Calculated properties

a 5-atom Nb cluster on α-cristobalite SiO2(101) with 2.4 OSiMe3 and 2.4 OH per nm² (lowest form found, unreacted with the surface) was studied in PBEsol (remark: the same calculation in r2SCAN+rVV10 missed its lab check; an atom lies within the surface; may include a change of the surface itself; rests on an intact structure that is metastable against reacting with the surface), where its binding energy per atom against isolated adatoms (positive if bound) equals 3.86 eV and its energy to detach one atom as an isolated adatom equals 5.24 eV.

the reaction MoO2Br2* + Si* → MoO2Br* + SiBr* on Si-terminated tetragonal MoSi2(112) precovered with 16.9 Si per nm² (1.24 nm² cell) was studied in harmonic transition-state theory on rev-vdW-DF2 (remark: this method missed its lab check on clean surfaces' barriers; the surface itself rearranges; the layer rearranges into a lower form than its reference; the layer has a lower arrangement that the search missed; may be too fast, as any rise to the separated fragments isn't counted), where its log10 of the forward rate constant in s⁻¹ (200 °C, per site at unit coverages) equals 5.1, its log10 of the forward rate constant in s⁻¹ (300 °C, per site at unit coverages) equals 6.2 and its log10 of the forward rate constant in s⁻¹ (400 °C, per site at unit coverages) equals 7.0.